First-principles data

## TiTaZn4 in P4/mmm
DFT-r2SCAN results
c-axis resistivity–mean free path product: 29.99 10⁻¹⁶ Ω m²

## LaIrNi in P-6m2
DFT-r2SCAN results
c-axis resistivity–mean free path product: 51.67 10⁻¹⁶ Ω m²

## SrZr2Pt2 in I4/mmm
DFT-r2SCAN results
c-axis resistivity–mean free path product: 19.00 10⁻¹⁶ Ω m²

## MgScCuPt in P4mm
DFT-PBEsol results
c-axis resistivity–mean free path product: 8.456 10⁻¹⁶ Ω m²

## HfTaNbC3 in P3m1
DFT-r2SCAN results
c-axis resistivity–mean free path product: 14.09 10⁻¹⁶ Ω m²

## HfTa2W3 in P-3m1, lattice fixed to that of TiTa2W3
DFT-r2SCAN results
c-axis resistivity–mean free path product: 8.089 10⁻¹⁶ Ω m²

## HfCu2Zn in P4/mmm
DFT-r2SCAN results
c-axis resistivity–mean free path product: 5.951 10⁻¹⁶ Ω m²

## Ga2NAs in P3m1, (0001) plane strained biaxially by +1%, remaining dimensions unchanged
DFT-r2SCAN results
c-axis resistivity–mean free path product: 110.5 10⁻¹⁶ Ω m²
strain-induced change in total energy: 2.440 meV atom⁻¹
average in-plane stress (tensile positive): 2.252 GPa

## Lu3N2 in P-3m1, on the lattice of Sc3N2
DFT-r2SCAN results
c-axis resistivity–mean free path product: 66.92 10⁻¹⁶ Ω m²

## Y2NiPtC in P4/mmm
DFT-r2SCAN results
c-axis resistivity–mean free path product: 8.855 10⁻¹⁶ Ω m²

## PtZnAg2 in P-6m2, lattice fixed to that of PtAuAg2
DFT-r2SCAN results
c-axis resistivity–mean free path product: 17.81 10⁻¹⁶ Ω m²

## Cd2B in P-3m1
DFT-PBEsol results
c-axis resistivity–mean free path product: 11.82 10⁻¹⁶ Ω m²

## PdNiAgIn2 in P3m1, at 12 GPa
DFT-r2SCAN results
c-axis resistivity–mean free path product: 9.604 10⁻¹⁶ Ω m²

## Y3Au2Ge in P4/mmm
DFT-PBEsol results
c-axis resistivity–mean free path product: 20.73 10⁻¹⁶ Ω m²